Calculated properties

1T-TaS2 (P-3m1) by HSEsol (remark: doubtful: it includes the strain energy of another functional's geometry) -> relative energy vs. the Fmm2 polymorph 31.21 meV per atom